Computed values

Compound & Space group & Method & Result \\
\hline
BaSnN$_{2}$ & R$\bar{3}$m & r²SCAN+rVV10 & enthalpy of formation -0.31 eV per atom \\
Li$_{3}$Cu$_{2}$SbO$_{6}$ & C2/c & r2SCAN & volume 10.0 Å³ per atom \\
ZrOsP & P$\bar{6}$2m & PBEsol & lowest principal resistivity ρ$_{min}$ at room temperature (phonon scattering only) 76.37 micro-ohm cm; maximum-to-minimum directional resistivity ratio 5.75; phonon contribution to the electrical resistivity at 77 K (Ziman formula) 32.77 micro-ohm cm; temperature coefficient of resistivity (TCR) due to electron-phonon scattering at room temperature 0.36 % per K; electron momentum relaxation time at room temperature (Drude model) 2.9 fs; plasma frequency (PBEsol) 3.14 eV \\
BaN2 & I4/mmm & r²SCAN+rVV10 & D$_{calc}$ 4.99 g/cm3; signed distance to the hull of all other phases (positive above) -249 meV atom⁻¹; density of states at the Fermi energy 0.12 per eV per atom \\